Simulation summary

formula & symmetry & system & theory & remark & result \\
\hline
CsRbTe & P42/mmc & - & DFT-PBEsol & - & electron effective mass 0.31 m_e \\
GaZr₄N₂S & #187 & - & DFT-r2SCAN & - & lattice constant a 3.328 Å; lattice constant c 12.96 Å; density 6.610 g/cm³; mean distance to the nearest neighbour 2.402 Å \\
SnGe₈Pb₃ & #25 & - & v2-sregTM & - & computed band gap 0.00 eV \\
Ga₃B₂As₄Sb & #44 & - & PET-OMat-S (machine-learned potential) & - & formation energy 0.02 eV/atom \\
Na4Ca4As3P & P-43m & - & PET-OMAD-S (machine-learned potential) & - & formation energy -0.84 eV/atom \\
MgTaN2 & R-3m & - & DFT-HSE06 & - & volume 10.3 Å³/atom \\
In₂Fe₂LaB & #123 & - & DFT-PBEsol & - & volume 16.7 Å³/atom \\
AlGaBSb₃ & #20 & - & SCAN & - & volume 24.9 Å³/atom \\
Cs2KAlCl6 & Fm-3m & - & r²SCAN+D3(BJ) & - & computed smallest direct gap 5.548 eV \\
NiTiSi₄ & #166 & - & PET-OMat-S (machine-learned potential) & - & volume 14.8 Å³/atom \\
AuScO₂ & #166 & - & DFT (LDA) & - & volume 13.1 Å³/atom \\
Ag₂BeI₃Br & #8 & - & PET-OMAD-S (machine-learned potential) & - & transverse speed of sound in a polycrystal 1.052 km/s; elastic Debye temperature 110.4 K \\
ordered Hg₀.₈Cd₀.₂S₀.₆Se₀.₄ & #107 & - & DFT-HSE06 & - & density of states within about 0.2 eV of the Fermi level 0.256 states/eV per atom \\
GaBAsSb & Cc & - & DFT-HSE06 & - & computed band gap 0.82 eV \\
orthorhombic zinc silicon nitride & #33 & sheared by +3.6% between the [001] and [100] axes & DFT-HSE06 & - & computed smallest direct gap 5.126 eV \\
NbLaBa₂O₆ & #12 & - & DFT-HSE06 & without LO-TO splitting & highest zone-center phonon 778 cm-1 \\
Ta2Ti3Mn & R-3m & - & DFT-r2SCAN & - & volume 16.0 Å³/atom \\
ordered Cd₀.₂₅Hg₀.₇₅Te & #25 & - & PET-OMat-S (machine-learned potential) & - & lowest optical phonon at the zone centre (negative if imaginary) 25.28 cm⁻¹ \\
ordered Hg₀.₅Mg₀.₅S₀.₇₅Se₀.₂₅ & #25 & in the Cd₂Mg₂S₃Se lattice & DFT-HSE06 & - & computed smallest direct gap 1.768 eV \\
VAgBaLiSe₄ & #82 & - & DFT-HSE06 & - & formation energy -1.18 eV/atom \\
ZnAgNaSiTe₄ & #82 & - & DFT-HSE06 & - & electron effective mass 0.16 m_e \\
Al₂Pt₂Ir & #164 & - & PET-OMAD-S (machine-learned potential) & - & bulk modulus 193 GPa \\
GeP2 & Pa-3 & - & DFT-PBEsol & - & volume 17.4 Å³/atom \\
AuNaTe & #216 & - & optB88-vdW & without LO-TO splitting & highest zone-center phonon 172 cm-1 \\
Co2AlSi2 & P-3m1 & +1.5% biaxial strain in the (10-10) plane, other dimensions held & DFT (LDA) & - & computed band gap 0.00 eV \\
anticotunnite lithium oxide & - & under biaxial strain of +1.2% in the (001) plane & PET-OMAD-S (machine-learned potential) & - & energy relative to the unstrained cell 1.184 meV/atom; mean in-plane stress, positive in tension 2.033 GPa \\
Bi₂Ba₃Se₆ & #166 & - & LAK & - & hole mass (harmonic mean over directions) 0.623 m_e \\
TiWC & P31m & - & PET-OMAD-S (machine-learned potential) & - & lowest optical phonon at the zone centre (negative if imaginary) 126.2 cm⁻¹ \\
AuNiTe & #129 & - & DFT-r2SCAN & - & density 11.44 g/cm³; mean distance to the nearest neighbour 2.672 Å; lattice constant a 4.300 Å; lattice constant c 6.016 Å; mean distance from the Au site to its 10 nearest neighbours 2.900 Å \\
CoCN₂ (cobalt carbodiimide) & #194 & under biaxial strain of -1% in the (0001) plane & r²SCAN+rVV10 & - & density of states within about 0.2 eV of the Fermi level 0.324 states/eV per atom; energy relative to the unstrained cell 1.566 meV/atom; mean in-plane stress, positive in tension -2.771 GPa \\
VB₄ & #12 & - & DFT (LDA) & - & density of states within about 0.4 eV of the Fermi level 0.309 states/eV per atom \\
wurtzite zinc selenide & - & +0.5% uniaxial deformation along [112̄0] & PBEsol+U & - & energy relative to the unstrained cell 0.133 meV/atom; uniaxial stress, positive in tension 0.378 GPa \\